{"formula": "HBr dissociation (HBr* → Br* + H*) on Al3Ta(110), Al terminated, at a Br precoverage of 7.2 per nm²", "case": "1.4 nm² cell", "xc": "rev-vdW-DF2", "remark": "the layer has a lower arrangement that the search missed; the surface itself rearranges; may include a further rebuilding of the surface; the saddle is mainly another motion than the bond's breaking", "length of the breaking Br-H bond in the transition state [angstrom]": 1.50, "absolute value of the transition-state imaginary frequency, frozen slab [cm^-1]": 166, "Q_ads^TS (Bader, net) [e]": -0.12, "ZPE(TS) − ZPE(reactant state) [eV]": -0.03}